Computed values

Ca2Au3ZnSi4 (P-4m2)
functional: DFT (r2SCAN)
ρ × λ (worst axis): 29.3 ×10⁻¹⁶ Ω m²

Sc2Ni2Ga (Immm)
functional: DFT (r2SCAN)
Re εr at 633 nm wavelength: -0.30
imaginary part of the dielectric constant at a wavelength of 633 nm: 18

BaLa2Ga6 (P6/mmm)
functional: DFT (r2SCAN)
Ga 4s electron count per atom (filled states): 1.1
occupied Ga 4s band centre relative to EF: -6.47 eV
Ga 4p electron count per atom (filled states): 2.4
occupied Ga 4p band centre relative to EF: -2.19 eV

KCd2RhF8 (P2/m, No. 10)
functional: DFT (r2SCAN)
calculated energy band gap: 2.0 eV

YbCoH3 (Pm-3m)
functional: DFT (r2SCAN)
calculated smallest valence-to-conduction band separation at the same k-point: 0.30 eV
calculated Eg (with SOC): 0.09 eV

MnCo2Al4 (R-3m, No. 166)
functional: DFT (r2SCAN)
volume scaling exponent of the magnetic moment: 0.83
bulk modulus B: 144 GPa

VCrP (Ima2, No. 46)
functional: DFT (r2SCAN)
V 3d electron count per atom (filled states): 4.0
occupied V 3d band centre relative to EF: -2.54 eV
Cr 3d electron count per atom (filled states): 5.4
occupied Cr 3d band centre relative to EF: -2.33 eV
P 3p electron count per atom (filled states): 3.7
occupied P 3p band centre relative to EF: -5.44 eV

Ca4Ag2Au5 (P2/m, No. 10)
functional: DFT (r2SCAN)
Ag–Ag nearest-neighbor distance: 2.62 Å
nearest-neighbour Ag–Au distance: 2.69 Å
Au–Au nearest-neighbor distance: 2.84 Å
nearest-neighbour Ca–Au distance: 2.97 Å

KYb(C2O4)2·4H2O (C2/c)
functional: r2SCAN+rVV10
H 1s electron count per atom (filled states): 0.4
DOS-weighted average of E − E_VBM over occupied H 1s states: -6.23 eV
C 2p electron count per atom (filled states): 1.9
DOS-weighted average of E − E_VBM over occupied C 2p states: -6.35 eV
O 2p electron count per atom (filled states): 4.8
DOS-weighted average of E − E_VBM over occupied O 2p states: -3.16 eV

Cs4Rb3AgCl8 (C2/m, No. 12)
functional: r2SCAN+rVV10
E_hull: 72 meV/atom
cohesive energy per atom: 3.25 eV/atom
density: 3.42 g/cm³

Ru2CrGe (P4/mmm, No. 123)
functional: DFT (r2SCAN)
electronic DOS at the Fermi energy: 0.28 per eV per atom

K2UZrO6 (Fm-3m, No. 225)
functional: DFT (r2SCAN)
energy spacing of the two uppermost valence bands: 0.00 eV

FeCoPd4 (C2/m, No. 12)
functional: DFT (r2SCAN)
G: 61.2 GPa
Young's modulus: 165 GPa
ν: 0.35
density: 10.7 g/cm³
bulk modulus B: 180 GPa
AU: 1.9

Y3CuSn3 (C2/m)
functional: DFT (r2SCAN)
mean Y Bader volume: 17.8 Å³
mean Cu Bader volume: 19.0 Å³
mean Sn Bader volume: 33.9 Å³

SnCl4·3H2O (P21/c)
functional: r2SCAN+rVV10
conduction-band effective mass: 0.95 m0

Sr3NiIr2O9 (P-3m1, No. 164)
functional: r2SCAN+U
remark: metallic, and in good metals electrons carry most of the heat
Pugh's ratio B/G: 2.14
longitudinal wave speed cL: 5.96 km/s
vt: 3.20 km/s
average speed of sound: 3.57 km/s
TD: 461 K
theoretical minimum κL: 1.3 W/(m·K)

Pt3Cu4 (R3, No. 146)
functional: DFT (r2SCAN)
Pt 5d electron count per atom (filled states): 9.1
occupied Pt 5d band centre relative to EF: -3.26 eV
Cu 3d electron count per atom (filled states): 9.8
occupied Cu 3d band centre relative to EF: -2.53 eV

antiperovskite Yb3SnO (Pm-3m)
functional: DFT (r2SCAN)
R(450 nm): 42 %
R(550 nm): 38 %
R(633 nm): 38 %
R(650 nm): 39 %

TiNb3Sn2B2 (P3m1)
functional: DFT (r2SCAN)
ρ × λ (worst axis): 26.0 ×10⁻¹⁶ Ω m²

Y3PtAg2In3 (P-62m, No. 189)
functional: DFT (r2SCAN)
C11: 141 GPa
C12: 55.5 GPa
C13: 73.5 GPa
C33: 99.6 GPa
C44: 55.3 GPa

RbAgHfTe3 (P2_1/m, No. 11)
functional: r2SCAN+rVV10
band gap pressure coefficient: -84.8 meV/GPa
calculated band gap volume deformation potential: 2.16 eV
calculated direct band gap deformation potential ∂Eg,dir/∂ln V: 1.92 eV
bulk modulus B: 25.4 GPa

BaPbTeSe (P4/mmm)
functional: r2SCAN+rVV10
effective mass of holes in the a–b plane: 0.14 m0
effective mass of holes in the c direction: 3.3 m0

Ho3CuSiSe7 (P6_3, No. 173)
functional: DFT (r2SCAN)
mean Ho Bader volume: 16.2 Å³
mean Cu Bader volume: 14.1 Å³
mean Si Bader volume: 7.8 Å³
mean Se Bader volume: 29.0 Å³

HfRhPdPt (Pmmm, No. 47)
functional: DFT (r2SCAN)
remark: metallic, and in good metals electrons carry most of the heat
Wiedemann–Franz electronic thermal conductivity at 300 K: 36 W/(m·K)
Pugh's ratio B/G: 2.21
longitudinal wave speed cL: 4.86 km/s
vt: 2.58 km/s
average speed of sound: 2.88 km/s
TD: 344 K
theoretical minimum κL: 0.89 W/(m·K)